Calculated properties

Within DFT-r2SCAN, Be2AmSi2O7 [Pmn21] is found to have a net magnetization of 0.64 T.
orthorhombic Fe₂Pd₂Pt [Immm, #71] was studied in DFT-r2SCAN, where its net magnetization equals 1.25 T and its DOS spin polarization at E_F equals -57 %.
Cs2Ce2VSe6 [C2/m] was studied in r²SCAN+rVV10, where its net magnetization equals 0.096 T.
hexagonal CoRh₃ [P6₃/mmc, #194] was studied in DFT-r2SCAN, where its net magnetization equals 0.85 T and its DOS spin polarization at E_F equals -14 %.
Within r²SCAN+U, orthorhombic BaMnF₅ [P2₁2₁2₁, #19] is found to have a net magnetization of 0.47 T.
trigonal CaNi₂F₆ [P3̄1m, #162] was studied in r²SCAN+U, where its net magnetization equals 0.41 T.
orthorhombic YAgUS₄ [Imma, #74] was studied in r²SCAN+rVV10, where its net magnetization equals 0.13 T and its DOS spin polarization at E_F equals 100 %.
Within DFT-r2SCAN, Fe2Pd5 [C2/c] is found to have a net magnetization of 0.96 T and a DOS spin polarization at E_F of -66 %.